Calculated properties

r2SCAN meta-GGA run on tetragonal TiWAl6 (space group P4/mmm, #123) finished: volume per atom = 15.1 Å³/atom
r2SCAN+rVV10 run on RbCu3S2 (space group C2/m) finished: volume per atom = 18.2 Å³/atom
r2SCAN meta-GGA run on double perovskite Sr2CdTeO6 finished: volume per atom = 13.8 Å³/atom
r2SCAN meta-GGA run on monoclinic Pd18BTe24 (space group Cm, #8), without spin polarization finished: volume per atom = 23.4 Å³/atom
r2SCAN+rVV10 run on cubic CsCaBr3 finished: volume per atom = 36.2 Å³/atom
r2SCAN+rVV10 run on orthorhombic Sc5As2S (space group Pnma, #62) finished: volume per atom = 18.8 Å³/atom
r2SCAN meta-GGA run on monoclinic Sc4Te3S2 (space group C2/m, #12) finished: volume per atom = 25.2 Å³/atom
r2SCAN+rVV10 run on monoclinic La6P5 (space group C2/m, #12) finished: volume per atom = 29.6 Å³/atom
r2SCAN meta-GGA run on Fe7Ni (space group Im-3m) finished: volume per atom = 11.6 Å³/atom
r2SCAN meta-GGA run on orthorhombic GaOF (space group Pnma, #62) finished: volume per atom = 11.3 Å³/atom
r2SCAN meta-GGA run on hexagonal ordered Mg0.875Cd0.125 (space group P-6m2, #187) finished: volume per atom = 22.0 Å³/atom
r2SCAN meta-GGA run on orthorhombic ScMg5 (space group Cmmm, #65) finished: volume per atom = 22.8 Å³/atom